First-principles data

At the DFT (r2SCAN) level, an As vacancy with added NH near the interface of Al2O3 on cation-terminated In0.5Ga0.5As(001) (d = 2.0 Å into In$_{0.5}$Ga$_{0.5}$As, measured from interface 1 (Al$_{2}$O$_{3}$ on the upper, cation-terminated (001) face of In$_{0.5}$Ga$_{0.5}$As)) (remark: one site in one model; one charge is only metastable; the same calculation in HSE06 missed its lab check) shows an ε(+1/0) − E$_{VBM}$, In$_{0.5}$Ga$_{0.5}$As of 1.03 eV, an ε(+1/-1) − E$_{VBM}$, In$_{0.5}$Ga$_{0.5}$As of 0.77 eV and an ε(0/-1) − E$_{VBM}$, In$_{0.5}$Ga$_{0.5}$As of 0.50 eV.
According to transition-state theory on ωB97M-V//r2SCAN+rVV10 with a CCSD(T) cluster correction, the reaction B(CH3)3(g) → B(CH3)2* + CH3* (dissociative adsorption) at the two atoms of one dimer (bare C and bare C) on otherwise H-covered 2×1 surface of diamond(001) (surface cell area 1.01 nm²) (remark: r2SCAN+rVV10 missed its lab check on barriers) has a log10(rate/s⁻¹) per free site from the gas at 1 Torr, 700 °C of -3.1, a log10(rate/s⁻¹) per free site from the gas at 1 Torr, 900 °C of -2.6, a log10(rate/s⁻¹) per free site from the gas at 1 Torr, 1100 °C of -2.3, a log₁₀ of the first-order rate constant for reaction from the adsorbed state, in s⁻¹, at 700 °C of 6.0, a log₁₀ of the first-order rate constant for reaction from the adsorbed state, in s⁻¹, at 900 °C of 6.7 and a log₁₀ of the first-order rate constant for reaction from the adsorbed state, in s⁻¹, at 1100 °C of 7.2.
According to r2SCAN ΔSCF, an O atom (neighbours Ga at 1.91 Å (which has 5 O), Ga at 1.96 Å (5 O), Ga at 1.99 Å (5 O); 2.78 Å from the defect) at interstitial H (charge -1; as H on metal; nearest metals Ga at 1.5 Å, Ga at 2.5 Å, Ga at 2.8 Å, Ga at 3.0 Å and Ga at 3.2 Å) in amorphous Ga2O3 (remark: not checked against measurements; a learned potential made the glass; usually not the lowest form at this charge; includes a lasting rearrangement of the glass; without the cell's charged background, about 0.2 eV higher per unit of positive charge) has a ΔE$_{B}$(O 1s) with respect to the pristine-film O average of -0.93 eV.
At the DFT (r2SCAN) level, an In atom (bonded to 6 O; 3.89 Å from the defect) at an O vacancy with one H 2.2 Å away (charge -1; as H on metal; the missing O was bonded to 2 Ga and 1 Zn; the metals nearest to the vacant site are Ga at 1.6 Å, Ga at 1.6 Å, Zn at 2.1 Å, Ga at 3.2 Å and Zn at 3.4 Å) in amorphous InGaZnO4 (cooled at 3 K/ps) (remark: such values missed their lab check, which had only other elements; a learned potential made the glass; metals trap two of the electrons, and in HSE06 such forms are almost never as stable as charge +1) shows a ¹¹⁵In nuclear quadrupole coupling constant (C_Q) of -191 MHz and a η (EFG) of 0.57.
At the LAK on r2SCAN+rVV10 geometries level, 2H-stacked WSe$_{2}$ (P63/mmc) in which silicon substitutes for 2.08% of the selenium atoms (impurity density 6.7×10²⁰ cm⁻³) (layered bulk, periodic dopants (q = 0), undoped r2SCAN+rVV10 cell, w/o SOC) (remark: not checked against measurements) shows a dopant-induced VB edge shift (host-core reference) of -0.074 eV, a spectral weight retained by the valence band edge of 86 %, a Si share of the VB edge of 1.9 %, a shift of the conduction band minimum on doping, referenced to the host atomic cores of 0.016 eV, an unfolded spectral weight of the conduction band minimum of 96 % and a Si share of the CB edge of 0.1 %.
According to LAK on r2SCAN geometries, I-doped In$_{2}$O$_{3}$ (Ia-3, 4.17% of O sites substituted, 1.9×10²¹ cm⁻³) (periodic dopants in the neutral charge state, lattice vectors of the r2SCAN-relaxed undoped host, spin-orbit effects omitted) (remark: not checked against measurements) has a zone-folding-corrected Fermi velocity ratio v$_{F}$(doped)/v$_{F}$(undoped band) of 0.97, an unfolded spectral weight at the Fermi level of 87 %, a fraction of the band's weight on iodine at the Fermi surface of 3.1 % and a fraction of the band on the replaced host atom prior to doping, at the Fermi surface of 1.9 %.
At the PBEsol on r2SCAN+rVV10 geometries level, a slab model of the tetragonal ZrO$_{2}$ (101) surface (P42/nmc, free-standing, 6 cation layers) (indexed on a 3.6 × 3.6 × 5.2 Å cell, with 2 H2O taken up on each face, doped with 2 N for O and 1 O vacancy per 45 Å² cell, dopants in the second cation layer) (remark: not checked against measurements; includes a lasting rearrangement of the host; sensitive to the arrangement of H) shows a change in E$_{vac}$(dopant side) − E$_{vac}$(far side) due to doping of -0.47 eV.
At the LAK on r2SCAN geometries level, an O atom (bonded to 1 In and 3 Zn; to 2 In and 2 Zn without the defect; 2.49 Å from the defect) at interstitial H (charge -1; as H on metal; nearest metals Zn at 1.7 Å, In at 1.8 Å, Zn at 2.7 Å, Zn at 2.8 Å and Zn at 3.0 Å) in amorphous indium gallium zinc oxide with an atomic ratio of In:Ga:Zn = 2:1:3 (remark: such values missed their lab check; a learned potential made the glass; usually not the lowest form at this charge; includes a lasting rearrangement of the glass) shows an electric quadrupole coupling constant C_Q of the O-17 nucleus of -1.75 MHz.
According to hybrid DFT (HSE06), Ga substituting for Si near the SiO$_{2}$/Al$_{0.25}$Ga$_{0.75}$N interfaces on both polar faces (2.0 Å into the amorphous SiO2 from interface 2, the N face, (000-1), of Al0.25Ga0.75N against SiO2, at a site bonded to 1 N + 3 O, Fermi level at the VBM of Al0.25Ga0.75N, against α-Ga and Si) (remark: one site in one model; not converged with the cell's size; a broken-symmetry spin state; a hybrid's energy for a metal is a doubtful reference; not checked against measurements) has a formation energy of the defect with charge q = +1 of 4.24 eV.
According to hybrid DFT (HSE06), Ag on Al's site in wurtzite AlN in P63mc (charge -1, spin 1/2, about C3v symmetry, nucleus: N with 4 Al at 1.91 Å, 5.19 Å from the atom with the most spin) has a smallest-magnitude principal value of the ¹⁴N hyperfine tensor of 4.89 MHz, a ¹⁴N principal hyperfine coupling constant (middle by magnitude) of 4.89 MHz, a largest-magnitude principal component of the nitrogen-14 hyperfine interaction of 9.06 MHz and a core spin-polarisation contribution to the ¹⁴N Fermi contact term of -1.24 MHz.
At the HSE06 on r2SCAN geometries level, an O atom (bonded to 1 In, 1 Ga and 2 Zn; 3.78 Å from the defect) at interstitial H (charge -1; as a hydroxyl; nearest metals Zn at 2.6 Å, Zn at 2.6 Å, Zn at 2.6 Å, Ga at 2.6 Å and Zn at 2.8 Å) in amorphous In-Ga-Zn oxide (In:Ga:Zn = 1:3:6) (remark: such values missed their lab check; a learned potential made the glass; it may ionize in a larger cell; metals trap two of the electrons, and in HSE06 such forms are almost never as stable as charge +1; includes a lasting rearrangement of the glass) shows an electric quadrupole coupling constant C_Q of the O-17 nucleus of 1.76 MHz.
According to B3LYP-D4/C-PCM with 12 explicit outer waters, Ni(HO$_{2}$)(H$_{2}$O)$_{5}$²⁺ (aq) (octahedral, quartet, ligand bound by 1 O, protonated at O; ligand, in any protonation state: peroxide) (remark: a ligand is largely a radical, so the oxidation state is only formal) has an average distance between Ni and the ligand's coordinating O of 2.119 Å, a mean bond length ⟨Ni–O$_{w}$⟩ of 2.091 Å, a number of hydrogen bonds accepted from the solute by outer-shell water molecules of 10 and a number of H-bonds accepted from outer-shell waters of 4.